DFT results

When an In atom (neighbours O at 2.10, 2.11, 2.13 and 2.33 Å; H at 1.81 Å; nearest metal Ga at 2.91 Å; 1.81 Å from the defect) at interstitial H (charge -1; as H on metal; nearest metals In at 1.8 Å, In at 2.0 Å, Ga at 3.0 Å, Ga at 3.0 Å and In at 3.1 Å) in amorphous InGaZnO4 is calculated with HSE06 ΔSCF on r2SCAN geometries (remark: not checked against measurements; a learned potential made the glass; usually not the lowest form at this charge; includes a lasting rearrangement of the glass; without the cell's charged background, about 0.2 eV higher per unit of positive charge), the XPS chemical shift ΔE_b of the In 3d level relative to its mean in the defect-free film is 0.12 eV.